First-principles data

According to ωB97X-D3(BJ), gaseous In(MeCp)⁺ (doublet, cation of: (methylcyclopentadienyl)indium) (remark: a structure keeps a stray imaginary mode) has a zero-point vibrational energy (ZPVE) of 2.964 eV.
According to ωB97X-D3(BJ), gaseous GaF (name: gallium monofluoride) has a zero-point vibrational energy (ZPVE) of 0.038 eV and a harmonic vibrational wavenumber of 620 cm⁻¹.
At the ωB97X-D3(BJ) level, gaseous Au(NH3)⁺ (singlet, cation of: amminegold) shows a zero-point vibrational energy (ZPVE) of 1.069 eV, a lowest vibrational frequency in the harmonic approximation of 450 cm⁻¹ and a highest harmonic frequency of 3574 cm⁻¹.
According to ωB97X-D3(BJ), gaseous MnBr3 (name: manganese tribromide) has a zero-point vibrational energy (ZPVE) of 0.071 eV.
At the ωB97X-D3(BJ) level, gaseous TeMeBr (name: bromo(methyl)tellurium) shows a zero-point vibrational energy (ZPVE) of 1.027 eV, a lowest vibrational frequency in the harmonic approximation of 144 cm⁻¹ and a highest harmonic frequency of 3209 cm⁻¹.
According to ωB97X-D3(BJ), gaseous HfI(NMe2)3 (name: tris(dimethylamido)iodohafnium) has a zero-point vibrational energy (ZPVE) of 6.717 eV.
At the ωB97X-D3(BJ) level, gaseous CuCl(vtms)⁻ (doublet, anion of: chloro(vinyltrimethylsilane)copper) shows a zero-point vibrational energy (ZPVE) of 4.176 eV.
At the ωB97X-D3(BJ) level, gaseous RuCpH(CO)⁻ (doublet, anion of: carbonyl(cyclopentadienyl)hydridoruthenium) shows a zero-point vibrational energy (ZPVE) of 2.672 eV.
At the ωB97X-D3(BJ) level, gaseous LuF3⁻ (doublet, anion of: lutetium trifluoride) shows a zero-point vibrational energy (ZPVE) of 0.119 eV.
At the ωB97X-D3(BJ) level, gaseous SnCl3(OSiH3)⁺ (doublet, cation of: trichloro(siloxo)tin) (remark: the ion is at best metastable) shows a zero-point vibrational energy (ZPVE) of 0.819 eV.
According to ωB97X-D3(BJ), gaseous La(SH)2⁺ (singlet, cation of: bis(sulfanyl)lanthanum) has a zero-point vibrational energy (ZPVE) of 0.469 eV, a lowest vibrational frequency in the harmonic approximation of 82 cm⁻¹ and a highest harmonic frequency of 2732 cm⁻¹.
According to ωB97X-D3(BJ), gaseous iPrCp⁺ (singlet, rearranged, cation of: isopropylcyclopentadienyl radical) has a zero-point vibrational energy (ZPVE) of 4.561 eV.
At the ωB97X-D3(BJ) level, gaseous VO(OH)2⁺ (singlet, cation of: dihydroxooxovanadium) shows a zero-point vibrational energy (ZPVE) of 0.851 eV, a lowest vibrational frequency in the harmonic approximation of 186 cm⁻¹ and a highest harmonic frequency of 3783 cm⁻¹.
At the ωB97X-D3(BJ) level, gaseous Mo(NtBu)(OH)2⁻ (doublet, anion of: (tert-butylimido)dihydroxomolybdenum) shows a zero-point vibrational energy (ZPVE) of 4.107 eV.
At the ωB97X-D3(BJ) level, gaseous Ni(OAc)2⁺ (doublet, cation of: bis(acetato)nickel) shows a zero-point vibrational energy (ZPVE) of 2.838 eV.
According to ωB97X-D3(BJ), gaseous As(OMe)⁻ (doublet, anion of: methoxoarsenic) has a zero-point vibrational energy (ZPVE) of 1.108 eV, a lowest vibrational frequency in the harmonic approximation of 124 cm⁻¹ and a highest harmonic frequency of 3010 cm⁻¹.
At the ωB97X-D3(BJ) level, gaseous SiF2(OSiMe3) (name: difluoro(trimethylsiloxo)silicon) shows a zero-point vibrational energy (ZPVE) of 3.335 eV.
At the ωB97X-D3(BJ) level, gaseous W(C6H6)(CO)3 (name: (benzene)tricarbonyltungsten) shows a zero-point vibrational energy (ZPVE) of 3.501 eV.
At the ωB97X-D3(BJ) level, gaseous GaH3(thf)⁺ (doublet, cation of: trihydrido(tetrahydrofuran)gallium) shows a zero-point vibrational energy (ZPVE) of 3.750 eV.
According to ωB97X-D3(BJ), gaseous MoCl(OH)⁻ (sextet, anion of: chloro(hydroxo)molybdenum) has a zero-point vibrational energy (ZPVE) of 0.335 eV.
At the ωB97X-D3(BJ) level, gaseous Sc(OH)⁻ (doublet, anion of: hydroxoscandium) shows a zero-point vibrational energy (ZPVE) of 0.290 eV.
According to ωB97X-D3(BJ), gaseous Sb(OEt)3⁺ (doublet, rearranged, cation of: triethoxoantimony) has a zero-point vibrational energy (ZPVE) of 5.711 eV.
At the ωB97X-D3(BJ) level, gaseous HCHO (name: formaldehyde) shows a zero-point vibrational energy (ZPVE) of 0.732 eV.
According to ωB97X-D3(BJ), gaseous Ir(OAc)2⁻ (singlet, anion of: bis(acetato)iridium) has a zero-point vibrational energy (ZPVE) of 2.810 eV.